Within ωB97M-V/SMD//B3LYP-D4, Si–C bond cleavage by aqueous OH⁻ in the low-k organosilicate cluster model SiF3-CH3 (4 additional explicit H₂O, etchant at 1 mol L⁻¹, associative reaction path) (remark: this method missed its lab check) is found to have a Gibbs energy barrier at 25 °C (largest rise from the reactants or any minimum reached first) of 136.9 kJ/mol, a log10 of the Eyring rate per bond in s⁻¹ (25 °C, 1 mol/L of etchant) of -11.2 and a log10 of the second-order Eyring rate constant per bond in L mol⁻¹ s⁻¹ (25 °C, dilute limit) of -3.3.
Within r2SCAN, interstitial Na at the antiphase boundary on (110) in SiC (F-43m) (after sliding sideways from the ideal structure, charge +1) is found to have a distance from Na to its nearest atom (on the lowest site in the fault) of 2.049 Å and a distance from Na to its nearest atom (far from the fault) of 1.987 Å.
B19 MoIr (Pmma) was studied in TASK (remark: not checked against measurements), where its product ρλ of resistivity and mean free path (constant mean free path, along a) equals 6.44 ×10⁻¹⁶ Ω m², its product ρλ of resistivity and mean free path (constant mean free path, along b) equals 6.04 ×10⁻¹⁶ Ω m², its product ρλ of resistivity and mean free path (constant mean free path, along c) equals 8.22 ×10⁻¹⁶ Ω m² and its product ρλ of resistivity and mean free path (constant mean free path, averaged over directions) equals 6.78 ×10⁻¹⁶ Ω m².
Within HSE06, Ge2 Pt3 (No. 63) (r2SCAN cell and atomic positions, with b > c > a) is found to have a ballistic conductance per area (across the (111) plane) of 0.683 ×10¹⁵ S/m².
O⁻ formation from gaseous Ir(O)H2 by electron-induced ion-pair dissociation, leaving IrH2⁺ was studied in CCSD(T)//ωB97X-D3(BJ) (remark: not checked against measurements; some of this molecule's thresholds have a large triples correction), where its thermochemical threshold energy at 0 K equals 11.90 eV.
the gas-phase ion-pair formation e⁻ + AlMe(OH)2 → AlMe(OH)⁺ + OH⁻ + e⁻ was studied in CCSD(T)//ωB97X-D3(BJ) (remark: not checked against measurements), where its thermochemical threshold energy at 0 K equals 10.41 eV.
interstitial Ga inside the layer in free-standing monolayer GaSe was studied in HSE06, where its most stable charge with Fermi level in mid gap equals 1 e, its highest stable charge equals 1 e and its lowest stable charge equals -1 e.
A Ga atom (bonded to 6 O; 3.97 Å from the defect) at interstitial H (charge -1; as H on metal; nearest metals In at 1.8 Å, Ga at 2.1 Å, Ga at 3.1 Å, Ga at 3.4 Å and Ga at 3.7 Å) in amorphous In-Ga oxide (In:Ga = 1:2) was studied in r2SCAN (remark: not checked against measurements; a learned potential made the glass; usually not the lowest form at this charge; without the cell's charged background, about 0.2 eV higher per unit of positive charge; with the core hole its sign may differ), where its initial-state Ga 1s binding-energy shift (relative to its element's mean in the defect-free film) equals -0.79 eV and its initial-state Ga 1s binding-energy shift (relative to the same atom without the defect) equals -0.21 eV.
Within r2SCAN, interstitially incorporated Pb in amorphous SiO2 (net charge +1, Fermi energy at midgap, cell average over ground-state sites) (remark: not checked against measurements; a learned potential made the glass) is found to have a solution energy (against bulk Pb) of 1.60 eV and a solution energy (against a free Pb atom) of -1.22 eV.
Within HSE06, isolated aluminum adatom on an unsupported 2H-WSe2 monolayer (remark: not checked against measurements) is found to have a binding energy of the free neutral atom to the sheet (positive if bound) of 0.72 eV.
the reaction HCl* → Cl* + H* on Mo/N-terminated β-Mo2N(001) was studied in rev-vdW-DF2 (remark: this method missed its lab check), where its activation barrier from the adsorbed reactant equals 0.06 eV and its energy of the transition state relative to the gas-phase reactant equals -0.38 eV.
A defect pair of substitutional B on the Ga site and substitutional B on the Ga site in hexagonal GaN (charge-state-specific ground-state geometry) was studied in DD-r2SCAN (remark: the pair may not be bound; its two charges lie on unlike sites or axes; not checked against measurements), where its transition level above valence band (+1/0) equals 1.20 eV, its pressure coefficient of the transition level's height above the valence band (+1/0) equals -43 meV/GPa and its pressure coefficient of the transition level's depth below the conduction band (+1/0) equals 81 meV/GPa.
Within r2SCAN-D4//ωB97X-D3(BJ), the product complex of the gas-phase silylation Ru(acac)2(CO)2 + Si2H6 → Ru(SiH3)(acac)(CO)2 + SiH3OC(CH3)(CHC(CH3)(O)) (singlet; acac: acetylacetonate) (remark: not checked against measurements) is found to have an enthalpy at 298 K relative to the separated reactants of -62.4 kJ/mol.
the aqueous cleavage of the Si-Sb bond of SiH2(OH)-SbH2 (a cluster model of antimony-doped silicon) by HF (3 further explicit waters, etchant at 1 mol/L, associative path) was studied in r2SCAN-D4/SMD//B3LYP-D4 (remark: this method missed its lab check), where its Gibbs energy of the reactant complex relative to the separated reactants (25 °C) equals 18.5 kJ/mol, its Gibbs energy of the first transition state relative to the separated reactants (Si-F forms and 2 H transfers, 25 °C) equals 49.3 kJ/mol, its Gibbs energy of the first intermediate relative to the separated reactants (adduct, 25 °C) equals 42.9 kJ/mol, its Gibbs energy of the second intermediate relative to the separated reactants (with the bond broken and a new group on the center, 25 °C) equals 27.3 kJ/mol and its Gibbs energy of the product complex relative to the separated reactants (25 °C) equals -66.4 kJ/mol.
A defect pair of a Si monovacancy and substitutional P on the Ge site in zincblende SiGe (No. 216) (an ordered alloy, charge -1, spin 1, about C3v symmetry, nucleus: Si with 4 Ge at 2.40 to 2.41 Å, 6.23 Å from the atom with the most spin, mean of 6 alike) was studied in r2SCAN on HSE06 geometries (remark: the ground state is unsure; the isotropic part lacks core polarization), where its isotropic ²⁹Si hyperfine coupling a equals -6.59 MHz and its axial ²⁹Si hyperfine coupling b (A∥ = a + 2b) equals -1.18 MHz.
the solid phase of Fe(PH3)(CO)4 (molecular crystal, space group Cc, 2 formula units per primitive cell) was studied in rev-vdW-DF2 (remark: this method missed its lab check on differences between like compounds; this functional's sublimation energies depend on the pseudopotentials), where its static sublimation energy (no vibrations) equals 77.6 kJ/mol, its sublimation enthalpy at 298 K equals 71.4 kJ/mol, its energy to separate the crystal into unrelaxed molecules equals 79.9 kJ/mol and its energy change of a free molecule on relaxing from its shape in the crystal equals -2.3 kJ/mol.